Relaxed structures from a DFT study of these cases:
- the reaction Sn(C2H5)3* + F* + C2H6(g) → Sn(C2H5)4* + HF(g) at a top Sn atom (originally bonded to 5 O and 1 F) on fluorinated rutile SnO2(110), with 9.3 F per nm²
- the reaction Sn(C2H5)4* → Sn vacancy + Sn(C2H5)4(g) at a top Sn atom (originally bonded to 5 O and 1 F) on fluorinated rutile SnO2(110), with 9.3 F per nm²
- the reaction Sn* + 4 F* → Sn vacancy + SnF4(g) at a top Sn atom (originally bonded to 5 O and 1 F) on fluorinated rutile SnO2(110), with 9.3 F per nm²
- the reaction Sn* + 4 F* + 4 C2H6(g) → Sn vacancy + Sn(C2H5)4(g) + 4 HF(g) at a top Sn atom (originally bonded to 5 O and 1 F) on fluorinated rutile SnO2(110), with 9.3 F per nm²
- the reaction Sn(C2H5)3* + F* + Zn(C2H5)2(g) → Sn(C2H5)4* + ZnF(C2H5)(g) at a top Sn atom (originally bonded to 5 O and 1 F) on fluorinated rutile SnO2(110), with 9.3 F per nm²
- the reaction Sn* + 4 F* + 4 Zn(C2H5)2(g) → Sn vacancy + Sn(C2H5)4(g) + 4 ZnF(C2H5)(g) at a top Sn atom (originally bonded to 5 O and 1 F) on fluorinated rutile SnO2(110), with 9.3 F per nm²
- a top Sn atom (originally bonded to 5 O and 1 F) carrying 3 C2H5 (the surface has 3 F fewer) on fluorinated rutile SnO2(110), with 9.3 F per nm²
- a top Sn atom (originally bonded to 5 O and 1 F) carrying 4 C2H5 (the surface has 4 F fewer) on fluorinated rutile SnO2(110), with 9.3 F per nm²

They can include metastable forms and reference structures, such as a clean host or a free molecule. Learned potentials proposed many of the starting structures, and made any amorphous part.

A slab (C8F20H20O84Sn48), relaxed in r2SCAN+rVV10 with the first 78 atoms held:
180
Lattice="11.7086 0 0 4.0184 10.9974 0 0 0 35" pbc="T T F"
F 2.622 1.834 6.001
F 5.241 3.667 6.001
F 7.865 5.499 6.001
F 10.487 7.33 6.001
F 13.108 9.16 6
F 4.019 10.996 6
F 7.162 0.92 6.77
F 9.783 2.751 6.77
F 12.404 4.586 6.769
F 3.317 6.419 6.77
F 5.939 8.251 6.77
F 8.559 10.085 6.769
Sn 11.705 0.003 7.896
Sn 2.618 1.837 7.897
Sn 5.239 3.67 7.898
Sn 7.86 5.502 7.898
Sn 10.481 7.336 7.897
Sn 13.102 9.168 7.897
O 9.626 0.187 8.003
O 4.697 1.655 8.011
O 12.247 2.02 8.004
O 7.318 3.487 8.01
O 3.159 3.853 8.006
O 9.939 5.321 8.011
O 5.781 5.686 8.006
O 12.56 7.154 8.012
O 8.402 7.519 8.005
O 3.473 8.987 8.01
O 11.023 9.352 8.005
O 6.094 10.82 8.011
Sn 5.851 0.004 8.1
Sn 8.472 1.837 8.101
Sn 11.093 3.67 8.098
Sn 13.714 5.503 8.1
Sn 4.627 7.336 8.1
Sn 7.248 9.169 8.099
O 7.161 0.921 9.353
O 9.782 2.755 9.352
O 12.402 4.587 9.352
O 3.316 6.42 9.352
O 5.937 8.254 9.352
O 8.558 10.087 9.352
O 11.704 0.006 9.982
O 2.617 1.838 9.983
O 5.239 3.671 9.983
O 7.86 5.503 9.983
O 10.481 7.336 9.983
O 13.102 9.17 9.983
Sn 1.308 0.92 11.277
Sn 3.929 2.753 11.277
Sn 6.55 4.586 11.278
Sn 9.171 6.419 11.278
Sn 11.792 8.252 11.277
Sn 14.413 10.085 11.277
O 9.217 0.772 11.363
Sn 7.162 0.921 11.416
O 5.106 1.071 11.364
O 11.839 2.604 11.364
Sn 9.783 2.753 11.415
O 7.727 2.903 11.363
O 2.751 4.437 11.364
Sn 12.404 4.586 11.414
O 10.348 4.736 11.364
O 5.373 6.27 11.362
Sn 3.317 6.42 11.415
O 12.969 6.569 11.362
O 7.994 8.103 11.363
Sn 5.938 8.252 11.415
O 3.882 8.402 11.363
O 10.614 9.936 11.362
Sn 8.559 10.085 11.415
O 6.503 10.235 11.362
O 11.706 0.004 12.594
O 2.618 1.837 12.595
O 5.239 3.671 12.595
O 7.86 5.504 12.595
O 10.482 7.336 12.595
O 13.102 9.169 12.594
O 7.15 0.912 13.404
O 9.743 2.727 13.442
O 12.409 4.591 13.434
O 3.338 6.435 13.458
O 5.943 8.258 13.465
O 8.58 10.099 13.462
Sn 2.609 1.848 14.637
Sn 7.852 5.51 14.641
Sn 10.488 7.326 14.637
Sn 4.023 10.992 14.642
O 9.673 0.145 14.694
O 4.647 1.702 14.712
O 12.257 1.988 14.668
O 7.294 3.542 14.689
Sn 5.246 3.664 14.658
Sn 11.066 3.651 14.673
O 3.179 3.836 14.697
O 9.913 5.342 14.672
Sn 2.023 5.516 14.727
O 5.797 5.661 14.713
O 12.55 7.178 14.695
O 8.434 7.483 14.711
O 3.454 9.011 14.717
Sn 13.098 9.178 14.659
O 11.051 9.29 14.711
O 6.076 10.861 14.709
Sn 5.888 0.032 14.806
Sn 8.418 1.798 14.77
Sn 4.639 7.345 14.8
Sn 7.27 9.183 14.761
O 7.173 0.924 16.023
O 9.782 2.753 16.022
O 12.375 4.567 15.982
O 3.296 6.41 16.095
O 5.959 8.271 16.083
O 8.577 10.092 16.059
O 0.017 0.019 16.728
O 2.523 1.92 16.717
O 5.226 3.702 16.744
O 7.875 5.498 16.724
O 10.528 7.231 16.716
O 13.121 9.147 16.748
Sn 1.32 0.912 17.993
Sn 3.926 2.732 17.98
Sn 9.657 2.666 18.021
Sn 6.57 4.571 18.021
Sn 12.365 4.563 17.959
Sn 9.161 6.427 17.973
Sn 11.764 8.265 17.99
Sn 14.416 10.108 18.011
O 2.693 4.393 18.148
O 5.399 6.246 18.081
O 8.051 8.123 18.095
O 3.877 8.436 18.089
Sn 8.67 10.164 18.105
O 6.549 10.278 18.132
O 11.809 2.606 18.246
O 10.336 4.704 18.232
Sn 3.323 6.426 18.174
O 12.9 6.537 18.157
Sn 5.975 8.269 18.164
O 4.918 1.11 18.288
O 9.465 0.772 18.436
O 10.574 9.733 18.369
O 7.813 3.125 18.454
F 5.146 3.769 19.327
F 13.168 9.071 19.33
F 2.481 1.919 19.359
F 7.83 5.696 19.35
F 10.484 7.158 19.353
F 4.189 10.908 19.36
F 3.24 6.389 20.087
F 5.994 8.237 20.082
H 7.734 0.761 20.22
H 9.134 10.945 20.181
H 8.782 9.134 20.413
C 8.776 10.142 20.843
H 6.618 10.489 20.887
H 11.79 7.914 21.143
H 7.495 3.063 21.245
C 7.686 0.888 21.305
H 5.961 2.22 21.296
C 7.483 10.511 21.551
H 8.713 0.863 21.68
C 6.986 2.195 21.676
H 3.536 0.514 21.983
C 11.721 8.33 22.146
H 13.709 9.219 22.133
Sn 10.623 10.194 22.092
H 7.271 9.808 22.357
H 11.133 7.624 22.739
C 13.114 8.534 22.74
H 6.939 2.343 22.757
H 13.665 7.591 22.787
H 13.07 8.943 23.753
H 5.099 0.364 24.027
C 9.921 10.626 24.104
H 8.637 8.88 24.349
H 6.731 0.12 24.623
C 9.465 9.381 24.857
H 10.272 8.652 24.953
H 9.124 9.623 25.868

A slab (C8F20H20O84Sn48), relaxed in r2SCAN+rVV10 with the first 78 atoms held:
180
Lattice="11.7086 0 0 4.0184 10.9974 0 0 0 35" pbc="T T F"
F 2.622 1.834 6.001
F 5.241 3.667 6.001
F 7.865 5.499 6.001
F 10.487 7.33 6.001
F 13.108 9.16 6
F 4.019 10.996 6
F 7.162 0.92 6.77
F 9.783 2.751 6.77
F 12.404 4.586 6.769
F 3.317 6.419 6.77
F 5.939 8.251 6.77
F 8.559 10.085 6.769
Sn 11.705 0.003 7.896
Sn 2.618 1.837 7.897
Sn 5.239 3.67 7.898
Sn 7.86 5.502 7.898
Sn 10.481 7.336 7.897
Sn 13.102 9.168 7.897
O 9.626 0.187 8.003
O 4.697 1.655 8.011
O 12.247 2.02 8.004
O 7.318 3.487 8.01
O 3.159 3.853 8.006
O 9.939 5.321 8.011
O 5.781 5.686 8.006
O 12.56 7.154 8.012
O 8.402 7.519 8.005
O 3.473 8.987 8.01
O 11.023 9.352 8.005
O 6.094 10.82 8.011
Sn 5.851 0.004 8.1
Sn 8.472 1.837 8.101
Sn 11.093 3.67 8.098
Sn 13.714 5.503 8.1
Sn 4.627 7.336 8.1
Sn 7.248 9.169 8.099
O 7.161 0.921 9.353
O 9.782 2.755 9.352
O 12.402 4.587 9.352
O 3.316 6.42 9.352
O 5.937 8.254 9.352
O 8.558 10.087 9.352
O 11.704 0.006 9.982
O 2.617 1.838 9.983
O 5.239 3.671 9.983
O 7.86 5.503 9.983
O 10.481 7.336 9.983
O 13.102 9.17 9.983
Sn 1.308 0.92 11.277
Sn 3.929 2.753 11.277
Sn 6.55 4.586 11.278
Sn 9.171 6.419 11.278
Sn 11.792 8.252 11.277
Sn 14.413 10.085 11.277
O 9.217 0.772 11.363
Sn 7.162 0.921 11.416
O 5.106 1.071 11.364
O 11.839 2.604 11.364
Sn 9.783 2.753 11.415
O 7.727 2.903 11.363
O 2.751 4.437 11.364
Sn 12.404 4.586 11.414
O 10.348 4.736 11.364
O 5.373 6.27 11.362
Sn 3.317 6.42 11.415
O 12.969 6.569 11.362
O 7.994 8.103 11.363
Sn 5.938 8.252 11.415
O 3.882 8.402 11.363
O 10.614 9.936 11.362
Sn 8.559 10.085 11.415
O 6.503 10.235 11.362
O 11.706 0.004 12.594
O 2.618 1.837 12.595
O 5.239 3.671 12.595
O 7.86 5.504 12.595
O 10.482 7.336 12.595
O 13.102 9.169 12.594
O 7.149 0.913 13.399
O 3.316 6.421 13.438
O 9.765 2.744 13.452
O 12.385 4.576 13.452
O 5.964 8.274 13.455
O 8.578 10.1 13.468
Sn 2.611 1.849 14.641
Sn 7.851 5.509 14.641
Sn 10.488 7.33 14.642
Sn 4.02 10.992 14.642
O 9.673 0.142 14.689
O 4.649 1.705 14.712
O 12.26 1.985 14.697
O 7.29 3.545 14.686
Sn 5.245 3.666 14.654
O 3.178 3.837 14.696
O 9.91 5.348 14.704
Sn 13.697 5.493 14.725
O 5.793 5.665 14.685
O 12.549 7.179 14.695
Sn 4.648 7.352 14.717
O 8.431 7.487 14.715
O 3.455 9.007 14.693
Sn 13.097 9.179 14.655
O 11.052 9.294 14.708
O 6.077 10.858 14.715
Sn 5.891 0.036 14.805
Sn 8.423 1.803 14.752
Sn 11.074 3.659 14.756
Sn 7.275 9.187 14.78
O 7.178 0.927 16.012
O 9.756 2.736 16.02
O 3.317 6.425 15.989
O 12.398 4.586 16.086
O 5.934 8.255 16.084
O 8.583 10.093 16.07
O 2.545 1.918 16.719
O 5.229 3.718 16.743
O 7.815 5.54 16.723
O 10.53 7.262 16.721
O 4.049 10.948 16.727
O 13.127 9.152 16.75
Sn 1.303 0.923 17.975
Sn 3.935 2.739 17.983
Sn 9.661 2.67 18.02
Sn 6.576 4.554 18.029
Sn 3.316 6.424 17.963
Sn 9.163 6.414 17.959
Sn 11.769 8.278 18.002
Sn 14.398 10.121 18.021
O 11.78 2.561 18.147
O 10.281 4.696 18.13
O 8.045 8.119 18.109
Sn 8.667 10.168 18.115
O 6.538 10.278 18.136
O 2.781 4.457 18.156
Sn 12.359 4.563 18.17
O 5.345 6.235 18.157
O 12.992 6.606 18.164
Sn 5.976 8.273 18.164
O 3.843 8.392 18.166
O 4.922 1.113 18.294
O 9.442 0.774 18.431
O 10.566 9.732 18.406
O 7.806 3.108 18.451
F 2.469 1.949 19.332
F 5.176 3.746 19.348
F 7.801 5.705 19.341
F 10.516 7.132 19.33
F 4.184 10.88 19.349
F 13.158 9.106 19.357
H 7.564 0.81 20.139
F 12.402 4.607 20.089
F 5.94 8.213 20.086
H 9.046 10.986 20.196
H 8.75 9.163 20.421
C 8.716 10.169 20.855
H 6.559 10.531 20.878
C 7.662 0.899 21.224
H 7.659 3.079 21.239
H 11.689 7.927 21.206
H 8.722 0.774 21.459
H 6.074 2.372 21.486
C 7.41 10.498 21.56
C 7.135 2.246 21.718
H 3.457 0.468 22.06
Sn 10.57 10.259 22.086
C 11.612 8.367 22.199
H 13.627 9.196 22.223
H 7.176 9.742 22.31
H 7.251 2.36 22.798
H 10.992 7.688 22.79
C 12.994 8.541 22.826
H 13.512 7.582 22.919
H 12.937 8.976 23.827
H 5.159 0.594 24.001
C 9.908 10.784 24.09
H 8.466 9.172 24.365
H 6.76 0.207 24.601
C 9.338 9.6 24.863
H 10.073 8.799 24.972
H 9.024 9.891 25.87

A slab (C8F20H20O84Sn48), relaxed in r2SCAN+rVV10 with the first 78 atoms held:
180
Lattice="11.7086 0 0 4.0184 10.9974 0 0 0 35" pbc="T T F"
F 2.622 1.834 6.001
F 5.241 3.667 6.001
F 7.865 5.499 6.001
F 10.487 7.33 6.001
F 13.108 9.16 6
F 4.019 10.996 6
F 7.162 0.92 6.77
F 9.783 2.751 6.77
F 12.404 4.586 6.769
F 3.317 6.419 6.77
F 5.939 8.251 6.77
F 8.559 10.085 6.769
Sn 11.705 0.003 7.896
Sn 2.618 1.837 7.897
Sn 5.239 3.67 7.898
Sn 7.86 5.502 7.898
Sn 10.481 7.336 7.897
Sn 13.102 9.168 7.897
O 9.626 0.187 8.003
O 4.697 1.655 8.011
O 12.247 2.02 8.004
O 7.318 3.487 8.01
O 3.159 3.853 8.006
O 9.939 5.321 8.011
O 5.781 5.686 8.006
O 12.56 7.154 8.012
O 8.402 7.519 8.005
O 3.473 8.987 8.01
O 11.023 9.352 8.005
O 6.094 10.82 8.011
Sn 5.851 0.004 8.1
Sn 8.472 1.837 8.101
Sn 11.093 3.67 8.098
Sn 13.714 5.503 8.1
Sn 4.627 7.336 8.1
Sn 7.248 9.169 8.099
O 7.161 0.921 9.353
O 9.782 2.755 9.352
O 12.402 4.587 9.352
O 3.316 6.42 9.352
O 5.937 8.254 9.352
O 8.558 10.087 9.352
O 11.704 0.006 9.982
O 2.617 1.838 9.983
O 5.239 3.671 9.983
O 7.86 5.503 9.983
O 10.481 7.336 9.983
O 13.102 9.17 9.983
Sn 1.308 0.92 11.277
Sn 3.929 2.753 11.277
Sn 6.55 4.586 11.278
Sn 9.171 6.419 11.278
Sn 11.792 8.252 11.277
Sn 14.413 10.085 11.277
O 9.217 0.772 11.363
Sn 7.162 0.921 11.416
O 5.106 1.071 11.364
O 11.839 2.604 11.364
Sn 9.783 2.753 11.415
O 7.727 2.903 11.363
O 2.751 4.437 11.364
Sn 12.404 4.586 11.414
O 10.348 4.736 11.364
O 5.373 6.27 11.362
Sn 3.317 6.42 11.415
O 12.969 6.569 11.362
O 7.994 8.103 11.363
Sn 5.938 8.252 11.415
O 3.882 8.402 11.363
O 10.614 9.936 11.362
Sn 8.559 10.085 11.415
O 6.503 10.235 11.362
O 11.706 0.004 12.594
O 2.618 1.837 12.595
O 5.239 3.671 12.595
O 7.86 5.504 12.595
O 10.482 7.336 12.595
O 13.102 9.169 12.594
O 7.152 0.913 13.4
O 3.317 6.418 13.438
O 9.767 2.741 13.453
O 12.385 4.573 13.453
O 5.966 8.269 13.455
O 8.58 10.098 13.467
Sn 2.615 1.845 14.642
Sn 7.852 5.513 14.641
Sn 10.489 7.325 14.641
Sn 4.018 10.992 14.64
O 9.671 0.141 14.689
O 4.652 1.701 14.706
O 12.264 1.984 14.706
O 7.291 3.548 14.694
Sn 5.245 3.662 14.654
O 3.178 3.833 14.694
O 9.91 5.345 14.698
Sn 13.697 5.489 14.724
O 5.793 5.662 14.695
O 12.55 7.176 14.695
Sn 4.648 7.35 14.718
O 8.433 7.491 14.713
O 3.458 9.005 14.684
Sn 13.1 9.176 14.652
O 11.053 9.288 14.711
O 6.075 10.857 14.712
Sn 5.894 0.031 14.802
Sn 8.423 1.804 14.758
Sn 11.075 3.656 14.757
Sn 7.274 9.188 14.777
O 7.17 0.933 16.013
O 9.76 2.736 16.024
O 3.319 6.418 15.989
O 12.4 4.582 16.088
O 5.938 8.251 16.084
O 8.57 10.109 16.067
O 2.568 1.905 16.726
O 5.222 3.699 16.746
O 7.821 5.564 16.725
O 10.531 7.238 16.72
O 13.144 9.14 16.74
O 4.043 10.945 16.723
Sn 1.299 0.918 17.965
Sn 3.945 2.723 18.008
Sn 9.66 2.671 18.028
Sn 6.575 4.564 18.006
Sn 3.319 6.417 17.962
Sn 9.17 6.417 17.979
Sn 11.78 8.266 17.98
Sn 14.394 10.12 18.022
O 11.778 2.558 18.134
O 8.044 8.123 18.144
Sn 8.67 10.16 18.108
O 6.537 10.278 18.119
O 2.793 4.446 18.167
Sn 12.365 4.554 18.172
O 10.284 4.698 18.154
O 5.348 6.239 18.16
O 12.996 6.592 18.159
Sn 5.967 8.283 18.164
O 3.836 8.388 18.155
O 10.59 9.753 18.275
O 9.44 0.774 18.434
O 4.894 1.091 18.423
O 7.791 3.102 18.384
F 2.438 1.946 19.339
F 7.803 5.69 19.347
F 10.532 7.168 19.335
F 13.146 9.094 19.347
F 4.182 10.876 19.341
F 5.205 3.748 19.351
H 7.29 1.154 19.963
F 12.417 4.582 20.092
F 5.881 8.261 20.084
H 9.581 10.082 20.177
H 7.828 10.614 20.48
H 9.271 2.434 20.869
C 8.742 10.161 20.884
C 7.536 1.13 21.028
H 8.108 8.071 20.98
H 8.128 0.226 21.192
H 3.843 2.626 21.215
H 7.769 3.291 21.218
C 8.321 2.372 21.426
C 8.509 8.854 21.624
Sn 5.66 0.805 22.05
H 9.44 8.489 22.062
C 4.304 2.486 22.193
H 4.892 3.385 22.393
H 7.788 8.992 22.432
H 8.598 2.379 22.482
H 2.641 1.373 23.058
C 3.234 2.269 23.259
H 2.538 3.112 23.3
H 10.453 10.021 23.951
C 9.962 10.992 24.045
H 3.669 2.152 24.254
H 8.971 10.807 24.466
H 7.768 1.072 24.554
C 6.753 0.934 24.935
H 6.296 1.925 25.005
H 6.841 0.548 25.955

A slab (C8F20H20O84Sn48), relaxed in r2SCAN+rVV10 with the first 78 atoms held:
180
Lattice="11.7086 0 0 4.0184 10.9974 0 0 0 35" pbc="T T F"
F 2.622 1.834 6.001
F 5.241 3.667 6.001
F 7.865 5.499 6.001
F 10.487 7.33 6.001
F 13.108 9.16 6
F 4.019 10.996 6
F 7.162 0.92 6.77
F 9.783 2.751 6.77
F 12.404 4.586 6.769
F 3.317 6.419 6.77
F 5.939 8.251 6.77
F 8.559 10.085 6.769
Sn 11.705 0.003 7.896
Sn 2.618 1.837 7.897
Sn 5.239 3.67 7.898
Sn 7.86 5.502 7.898
Sn 10.481 7.336 7.897
Sn 13.102 9.168 7.897
O 9.626 0.187 8.003
O 4.697 1.655 8.011
O 12.247 2.02 8.004
O 7.318 3.487 8.01
O 3.159 3.853 8.006
O 9.939 5.321 8.011
O 5.781 5.686 8.006
O 12.56 7.154 8.012
O 8.402 7.519 8.005
O 3.473 8.987 8.01
O 11.023 9.352 8.005
O 6.094 10.82 8.011
Sn 5.851 0.004 8.1
Sn 8.472 1.837 8.101
Sn 11.093 3.67 8.098
Sn 13.714 5.503 8.1
Sn 4.627 7.336 8.1
Sn 7.248 9.169 8.099
O 7.161 0.921 9.353
O 9.782 2.755 9.352
O 12.402 4.587 9.352
O 3.316 6.42 9.352
O 5.937 8.254 9.352
O 8.558 10.087 9.352
O 11.704 0.006 9.982
O 2.617 1.838 9.983
O 5.239 3.671 9.983
O 7.86 5.503 9.983
O 10.481 7.336 9.983
O 13.102 9.17 9.983
Sn 1.308 0.92 11.277
Sn 3.929 2.753 11.277
Sn 6.55 4.586 11.278
Sn 9.171 6.419 11.278
Sn 11.792 8.252 11.277
Sn 14.413 10.085 11.277
O 9.217 0.772 11.363
Sn 7.162 0.921 11.416
O 5.106 1.071 11.364
O 11.839 2.604 11.364
Sn 9.783 2.753 11.415
O 7.727 2.903 11.363
O 2.751 4.437 11.364
Sn 12.404 4.586 11.414
O 10.348 4.736 11.364
O 5.373 6.27 11.362
Sn 3.317 6.42 11.415
O 12.969 6.569 11.362
O 7.994 8.103 11.363
Sn 5.938 8.252 11.415
O 3.882 8.402 11.363
O 10.614 9.936 11.362
Sn 8.559 10.085 11.415
O 6.503 10.235 11.362
O 11.706 0.004 12.594
O 2.618 1.837 12.595
O 5.239 3.671 12.595
O 7.86 5.504 12.595
O 10.482 7.336 12.595
O 13.102 9.169 12.594
O 7.141 0.905 13.416
O 9.744 2.725 13.445
O 12.41 4.589 13.443
O 5.951 8.26 13.446
O 3.318 6.419 13.455
O 8.604 10.115 13.465
Sn 2.609 1.847 14.641
Sn 7.854 5.511 14.641
Sn 10.488 7.324 14.641
Sn 4.021 10.992 14.64
O 9.673 0.142 14.709
O 4.647 1.704 14.742
O 12.256 1.986 14.683
O 7.294 3.546 14.705
Sn 11.064 3.65 14.678
Sn 5.247 3.663 14.66
O 3.18 3.836 14.718
O 9.911 5.34 14.682
Sn 2.016 5.51 14.749
O 5.796 5.663 14.71
O 12.552 7.176 14.714
Sn 4.626 7.335 14.735
O 8.433 7.486 14.713
O 3.458 9.007 14.705
Sn 7.292 9.199 14.718
Sn 13.1 9.177 14.659
O 11.053 9.288 14.743
O 6.076 10.859 14.71
Sn 8.417 1.798 14.765
Sn 5.891 0.032 14.857
O 7.186 0.942 16.044
O 9.779 2.755 16.03
O 12.372 4.564 16.003
O 5.955 8.267 15.997
O 3.32 6.422 16.11
O 8.549 10.079 16.092
O 2.513 1.913 16.732
O 7.863 5.52 16.743
O 10.52 7.211 16.731
O 4.04 10.991 16.74
O 5.215 3.747 16.761
O 13.171 9.109 16.758
Sn 1.306 0.913 18.008
Sn 3.927 2.732 17.984
Sn 9.651 2.662 18.027
Sn 6.584 4.566 18.036
Sn 12.364 4.556 17.98
Sn 9.165 6.419 18.007
Sn 5.98 8.281 17.975
Sn 11.773 8.257 17.985
Sn 14.405 10.122 18.029
O 2.702 4.396 18.18
O 5.437 6.298 18.18
Sn 3.325 6.424 18.187
O 12.915 6.535 18.184
O 7.998 8.099 18.167
O 3.932 8.45 18.182
O 6.501 10.238 18.187
Sn 8.689 10.168 18.178
O 4.914 1.116 18.263
O 11.801 2.599 18.263
O 10.333 4.702 18.264
O 10.606 9.751 18.252
O 9.443 0.773 18.453
O 7.815 3.126 18.487
F 5.155 3.785 19.345
F 13.182 9.056 19.344
F 2.481 1.9 19.374
F 7.837 5.684 19.394
F 10.489 7.19 19.371
F 4.161 10.925 19.389
H 6.743 0.575 20.023
F 3.328 6.417 20.108
F 8.499 9.998 20.164
C 6.748 0.987 21.032
H 8.791 1.668 20.971
H 6.328 1.993 20.961
H 6.261 10.237 21.003
H 11.619 8.637 21.449
H 8.627 0.028 21.571
C 8.162 1.015 21.588
H 3.152 1.408 21.867
H 9.163 8.165 21.877
C 6.212 10.468 22.067
Sn 9.332 10.826 22.191
H 5.208 10.85 22.275
C 3.257 0.492 22.454
C 11.247 8.413 22.45
H 8.215 1.394 22.612
H 11.443 7.354 22.644
C 9.763 8.738 22.587
H 6.321 9.527 22.611
H 11.854 8.986 23.156
H 3.163 0.772 23.506
H 6.483 2.63 23.507
H 9.4 8.505 23.591
H 4.843 2.473 24.147
H 7.032 0.282 24.319
C 6.01 0.659 24.258
C 5.878 2.151 24.279
H 5.346 0.127 24.94
H 6.215 2.563 25.242

A slab (C8F20H20O84Sn48), relaxed in r2SCAN+rVV10 with the first 78 atoms held:
180
Lattice="11.7086 0 0 4.0184 10.9974 0 0 0 35" pbc="T T F"
F 2.622 1.834 6.001
F 5.241 3.667 6.001
F 7.865 5.499 6.001
F 10.487 7.33 6.001
F 13.108 9.16 6
F 4.019 10.996 6
F 7.162 0.92 6.77
F 9.783 2.751 6.77
F 12.404 4.586 6.769
F 3.317 6.419 6.77
F 5.939 8.251 6.77
F 8.559 10.085 6.769
Sn 11.705 0.003 7.896
Sn 2.618 1.837 7.897
Sn 5.239 3.67 7.898
Sn 7.86 5.502 7.898
Sn 10.481 7.336 7.897
Sn 13.102 9.168 7.897
O 9.626 0.187 8.003
O 4.697 1.655 8.011
O 12.247 2.02 8.004
O 7.318 3.487 8.01
O 3.159 3.853 8.006
O 9.939 5.321 8.011
O 5.781 5.686 8.006
O 12.56 7.154 8.012
O 8.402 7.519 8.005
O 3.473 8.987 8.01
O 11.023 9.352 8.005
O 6.094 10.82 8.011
Sn 5.851 0.004 8.1
Sn 8.472 1.837 8.101
Sn 11.093 3.67 8.098
Sn 13.714 5.503 8.1
Sn 4.627 7.336 8.1
Sn 7.248 9.169 8.099
O 7.161 0.921 9.353
O 9.782 2.755 9.352
O 12.402 4.587 9.352
O 3.316 6.42 9.352
O 5.937 8.254 9.352
O 8.558 10.087 9.352
O 11.704 0.006 9.982
O 2.617 1.838 9.983
O 5.239 3.671 9.983
O 7.86 5.503 9.983
O 10.481 7.336 9.983
O 13.102 9.17 9.983
Sn 1.308 0.92 11.277
Sn 3.929 2.753 11.277
Sn 6.55 4.586 11.278
Sn 9.171 6.419 11.278
Sn 11.792 8.252 11.277
Sn 14.413 10.085 11.277
O 9.217 0.772 11.363
Sn 7.162 0.921 11.416
O 5.106 1.071 11.364
O 11.839 2.604 11.364
Sn 9.783 2.753 11.415
O 7.727 2.903 11.363
O 2.751 4.437 11.364
Sn 12.404 4.586 11.414
O 10.348 4.736 11.364
O 5.373 6.27 11.362
Sn 3.317 6.42 11.415
O 12.969 6.569 11.362
O 7.994 8.103 11.363
Sn 5.938 8.252 11.415
O 3.882 8.402 11.363
O 10.614 9.936 11.362
Sn 8.559 10.085 11.415
O 6.503 10.235 11.362
O 11.706 0.004 12.594
O 2.618 1.837 12.595
O 5.239 3.671 12.595
O 7.86 5.504 12.595
O 10.482 7.336 12.595
O 13.102 9.169 12.594
O 7.148 0.905 13.415
O 9.746 2.723 13.447
O 12.412 4.588 13.445
O 5.948 8.255 13.449
O 3.318 6.417 13.457
O 8.603 10.112 13.465
Sn 2.611 1.845 14.641
Sn 7.854 5.51 14.643
Sn 10.489 7.324 14.642
Sn 4.022 10.991 14.639
O 9.673 0.143 14.718
O 4.65 1.7 14.738
O 12.259 1.984 14.701
O 7.295 3.545 14.709
Sn 5.248 3.661 14.661
Sn 11.066 3.65 14.679
O 3.181 3.833 14.729
O 9.911 5.342 14.691
O 5.796 5.66 14.724
O 12.55 7.176 14.72
Sn 4.624 7.333 14.741
O 8.433 7.488 14.721
O 3.456 9.006 14.712
Sn 7.288 9.196 14.714
Sn 13.099 9.176 14.658
O 11.051 9.289 14.745
O 6.077 10.857 14.709
Sn 5.895 0.033 14.839
Sn 8.417 1.798 14.77
Sn 2.017 5.509 14.753
O 7.175 0.941 16.045
O 9.775 2.759 16.03
O 12.372 4.564 16.01
O 5.955 8.271 16.006
O 3.321 6.422 16.116
O 8.548 10.092 16.09
O 2.546 1.883 16.742
O 10.512 7.229 16.74
O 4.051 10.977 16.745
O 5.228 3.715 16.773
O 7.862 5.522 16.751
O 13.158 9.115 16.763
Sn 1.303 0.914 18.011
Sn 3.935 2.722 18.004
Sn 9.653 2.665 18.023
Sn 6.585 4.564 18.042
Sn 12.367 4.556 17.99
Sn 9.168 6.416 18.016
Sn 5.975 8.276 17.984
Sn 11.771 8.26 17.994
Sn 14.405 10.117 18.027
O 2.713 4.389 18.184
O 5.434 6.29 18.192
Sn 3.322 6.418 18.197
O 12.916 6.541 18.194
O 8.003 8.106 18.187
O 3.925 8.445 18.2
O 6.509 10.237 18.225
Sn 8.679 10.158 18.152
O 11.796 2.592 18.26
O 10.33 4.703 18.273
O 10.591 9.746 18.32
O 9.439 0.77 18.438
O 4.886 1.096 18.416
O 7.82 3.129 18.511
F 2.452 1.922 19.387
F 5.167 3.767 19.37
F 7.834 5.692 19.408
F 10.492 7.19 19.392
F 13.17 9.067 19.359
F 4.157 10.926 19.402
H 7.058 0.584 19.818
F 3.32 6.398 20.126
F 8.524 9.968 20.219
C 7.072 0.976 20.837
H 6.808 2.032 20.761
H 9.195 1.334 20.921
H 6.298 10.772 21.065
H 12.768 10.723 21.438
C 8.44 0.771 21.476
H 3.531 1.923 21.594
H 11.399 8.445 21.622
Sn 5.418 0.019 21.823
C 2.347 0.166 22.079
H 1.426 0.725 22.271
C 3.572 1.057 22.257
H 8.97 8.476 22.395
H 8.49 1.101 22.516
C 11.122 8.541 22.674
C 9.724 9.13 22.839
H 6.381 10.309 22.761
H 7.102 2.871 23.088
H 11.184 7.541 23.114
H 11.884 9.157 23.155
H 3.639 1.433 23.28
H 5.419 3.089 23.591
C 6.386 2.678 23.887
H 9.464 9.257 23.893
H 7.198 0.628 24.243
C 6.302 1.239 24.226
H 5.456 0.864 24.789
H 6.718 3.26 24.758
